Formula & Space group & Case & Functional & Remark & Result \\
\hline
Cl-for-O substitution in amorphous In-Zn oxide with 1 In to every 1 Zn & - & O site, original bond lengths 1.93 Å (Zn) and 2.11, 2.13, 2.62 Å (In) & HSE & a learned potential made the glass; not checked against measurements; one site in one model; includes a lasting rearrangement of the glass & reaction energy for filling the oxygen vacancy with ½Cl2 (charge state 0 → +1, Fermi level at the CBM, negative if favorable) -2.53 eV; reaction energy for filling the oxygen vacancy with ½Cl2 (charge state +2 → +1, Fermi level at the CBM, negative if favorable) -2.50 eV \\
AlN(0001), with NH2 on three in four of the top Al atoms and NH3 on the rest & - & F atom (in HF, which has no bond to the surface; bonded to H; donating an H bond to F) of reacted F2 (split into HF (with H from the slab, with no bond to the surface) and F (on Al)), coverage 1.00 per nm² & r2SCAN+rVV10 & the slab has an unscreened polarization field; other products may be lower & fluorine–hydrogen bond length 0.95 angstrom; H···F hydrogen-bond length (as donor) 1.54 angstrom; height along the surface normal, measured from the adsorbate-free slab's topmost heavy atom 2.1 angstrom \\
adsorbed InCl3 on bare Co(0001) & - & coverage 1.19 per nm², reacted: split into In (on Co) and 3 × Cl (on Co), 3 In-Cl bonds opened & rev-vdW-DF2 & the same calculation in r2SCAN+rVV10 missed its lab check; counts from the monomer, though the vapour can be largely dimers; other products may be lower & adsorption energy of the reacted state relative to the gas-phase molecule (negative if exothermic) -4.11 eV \\
gallium(III) nitride & - & Ti_Ga & DD-RSH-CAM & - & minimum Ti–N interatomic distance in charge state +1 1.90 angstrom; Δr(Ti) from the lattice site, q = +1 0.02 angstrom; minimum Ti–N interatomic distance in charge state 0 1.97 angstrom; Δr(Ti) from the lattice site, q = 0 0.06 angstrom \\
beta-trisilicon tetranitride & P63/m & Mg_Si-V_N associate, net charge +1, on the nitrogen lattice site with 3 N–Si bonds of 1.73 Å & r²SCAN & such values missed their lab check & N 1s initial-state CLS (binding-energy scale, perfect-crystal reference) of one atom at a distance of 3.7 Å from the defect centre 1.60 eV \\
parallel bilayer of CdI2-type CaCl2 on InSe sliding from AbbA BcA to AbbA CaB stacking & - & sites labeled bottom to top, uppercase for anions and lowercase for cations, strained to the same lattice parameter & rev-vdW-DF2 & not checked against measurements & in-plane lattice parameter a 4.048 angstrom; change in the electrostatic potential discontinuity, top-side minus bottom-side vacuum -70.0 mV; 2D switchable OOP polarization (half the absolute change in dipole moment per area) 0.310 pC/m \\
bare Ru(0001) & - & reaction [C5H6O2]H* + MoO2Cl2 → [C5H6O2]MoOCl2(OH)* at a full inhibitor layer of acetylacetone (enol) (bound by Hacac → C5H7O2* + ½ H2; 2.5 per nm²), 1.57 nm² cell & r2SCAN+rVV10 & not checked against measurements & transition-state level, with the zero of energy at the separated reactants -1.24 eV; energy of the adsorbed products relative to the separated reactants -2.57 eV \\
the gas-phase reaction Zn(OtBu)2 + H2O → Zn(OH)(OtBu) + tBuOH & - & - & transition-state theory on r2SCAN-D4//PBE0-D3(BJ) & not checked against measurements; the saddle lies below the separated products; the reactants first form a complex; the barrier from the reactants' complex may be much higher & log10 of the pseudo-first-order rate constant in s⁻¹ at 100 Pa of co-reactant and 200 °C 5.0; log10 of the pseudo-first-order rate constant in s⁻¹ at 100 Pa of co-reactant and 300 °C 4.4; log10 of the pseudo-first-order rate constant in s⁻¹ at 100 Pa of co-reactant and 400 °C 4.1 \\
InGaZnO4 & P2/m & Zn on In's site, Ga and Zn ordered in rows, charge 0, spin 1/2, on the In site with 6 O at a mean 2.19 Å, about C2h symmetry, nucleus: Zn with 4 O at 1.97 to 2.00 Å, 2.0 Å from the atom with the most spin, mean of 4 alike & DD-PBE0 on HSE06 geometries & the isotropic part lacks core polarization & ⁶⁷Zn Fermi contact parameter a -9.39 MHz; axial component (A∥ − A_iso)/2 of the ⁶⁷Zn hyperfine tensor 1.27 MHz \\
CH3F adsorbed on Si-terminated TiSi2(111) (Strukturbericht C54) & - & - & optB88-vdW//rev-vdW-DF2 & the same calculation in rev-vdW-DF2 missed its lab check & energy of adsorption (negative = exothermic) -0.23 eV; formation energy (gas-phase references: CH4, HF, H2) 0.84 eV \\
gas-phase reaction AlCl2(OiPr) → AlHCl2 + Me2CO & - & - & PBE0-D3(BJ) & - & absolute value of the TS imaginary frequency 366 cm^-1; r‡(C···H), breaking 1.954 angstrom; r‡(Al···O), breaking 1.845 angstrom; transition-state Al-H bond length (bond being formed) 1.643 angstrom \\
diamond cubic Si & Fd-3m & S on Si's site, net spin 1 μB at charge +1 and 0 μB at charge 0 & HSE06 + one-dimensional multiphonon theory & from an extrapolated curve; other routes probably dominate; such values missed their lab check badly, and real capture can be far faster & electron trapping cross-section at room temperature, direct multiphonon mechanism, trap charge +1 before capture 1e-16 cm²; electron trapping cross-section at 150 K, direct multiphonon mechanism, trap charge +1 before capture 7.4e-17 cm²; electron trapping cross-section at 450 K, direct multiphonon mechanism, trap charge +1 before capture 1.8e-16 cm²; direct multiphonon electron capture coefficient at room temperature for the defect in charge state +1 2.1e-09 cm³/s; local Arrhenius activation energy of the electron-capture cross-section σ_n at about 300 K, trap charge +1 before capture 0.03 eV \\
a-Ga-Zn-O (cation ratio Ga:Zn = 1:2) & - & O atom (bonded to 4 Zn at 1.95 to 1.99 Å), defect-free quenched configuration #2 & r²SCAN & such values missed their lab check; a learned potential made the glass & ¹⁷O C_Q 1.69 MHz; electric-field-gradient (EFG) asymmetry η 0.83 \\
amorphous SiO2 surface of 4.1 OH/nm² carrying the O-MoO2Br* product of the MoO2Br2 step O-H* + MoO2Br2 → O-MoO2Br* + HBr & - & reaction MoO2Br* + H2 → MoHOBr(OH)*, slab cell with a surface area of 1.45 nm² & HSE06-D3(BJ)//r2SCAN+rVV10 & not checked against measurements; one patch of a glass that a learned potential made; the slab has a lower form & energy of the adsorbed products relative to the separated reactants -0.14 eV \\
bixbyite In2O3 & Ia-3 & Pt on In's site, S6-symmetric In site, charge +1, no free-carrier scattering, 1e20 defects/cm³ & HSE06 (partly with r2SCAN force constants) + T-matrix and Boltzmann transport & the same calculation in r2SCAN missed its lab check on dopants that give free carriers; the defect's scattering is probably a little low & average phonon-defect scattering rate at 0.5 THz due to force-constant changes only 0.016 ns⁻¹; average phonon-defect scattering rate at 1 THz due to force-constant changes only 0.22 ns⁻¹; average phonon-defect scattering rate at 1.5 THz due to force-constant changes only 0.97 ns⁻¹; average phonon-defect scattering rate at 2 THz due to force-constant changes only 2.9 ns⁻¹; average phonon-defect scattering rate at 3 THz due to force-constant changes only 20 ns⁻¹; average phonon-defect scattering rate at 4 THz due to force-constant changes only 33 ns⁻¹ \\
wet-etch reaction in which aqueous F⁻ breaks the Si-Si bond of silicon modeled as a Si(SiH3)(OH)2-SiH3 cluster & - & explicit solvation by 3 further H2O, 1 mol dm⁻³ etchant, by an associative mechanism & LC-ωPBE-D3(BJ)/SMD//B3LYP-D4 & this method missed its lab check & ΔG‡ at 25 °C (maximum rise in G from the reactants or any prior minimum) 67.0 kJ/mol; lg(k/s⁻¹) per bond from Eyring theory at 25 °C and c(etchant) = 1 mol/L 1.0 \\